First-principles data

compound & case & functional & remark & result \\
\hline
gaseous MoI2⁺ & cation of: molybdenum diiodide & ωB97M-V//ωB97X-D3(BJ) & - & spin multiplicity of the ground state 4 \\
gaseous MoI⁺ & cation of: molybdenum monoiodide & ωB97M-V//ωB97X-D3(BJ) & - & spin multiplicity of the ground state 5 \\
gaseous RhHCl4 & - & ωB97M-V//ωB97X-D3(BJ) & a species has a lower, rearranged form & ground-state spin multiplicity 3 \\
gaseous RuMe2⁺ & cation of: dimethylruthenium & ωB97M-V//ωB97X-D3(BJ) & - & spin multiplicity of the ground state 4 \\
gaseous FeCl3 & - & ωB97M-V//PBE0-D3(BJ) & - & ground-state spin multiplicity 6 \\
gaseous WH2F2⁻ & anion of: difluorodihydridotungsten & ωB97M-V//ωB97X-D3(BJ) & a ground state's spin is unsure & spin multiplicity of the ground state 4 \\
gaseous TaBr⁺ & cation of: tantalum monobromide & ωB97M-V//ωB97X-D3(BJ) & - & spin multiplicity of the ground state 4 \\
gaseous AlMeEt⁻ & anion of: ethyl(methyl)aluminium & ωB97M-V//ωB97X-D3(BJ) & - & spin multiplicity of the ground state 1 \\